According to RPBE, a (010) slab of CsTmZnTe3 (Cmcm, No. 63) (remark: relaxed again to a b axis 7% longer than its try's) has an E_ads(H) from RPBE of 1.58 eV.
At the RPBE level, a (001) slab of TaCuGe2 (P4/nmm, No. 129) (slab: large) shows an E_ads(H) from RPBE of -0.25 eV, an E_ads(Cl) from RPBE of -0.90 eV and a RPBE adsorption energy of H relative to that of Cl of 0.65 eV.
At the RPBE level, a (201) slab of Gd2Ru2In (P4/mbm, No. 127) (slab: large) shows an E_ads(H) from RPBE of -0.875 eV.
According to RPBE, a (001) slab of ScMg5Pd6 (P2/m, No. 10) has an E_ads(H) from RPBE of -0.20 eV.